At the r²SCAN level, Zr3InC2 MAX phase shows a L* of 75, a CIE a* of -1, a color parameter b* of 4 and a CIELAB chroma C* of 4. According to r²SCAN, Hf3Zr (space group Imm2) has a L* of 82, a CIE a* of -4, a color parameter b* of 2 and a CIELAB chroma C* of 4.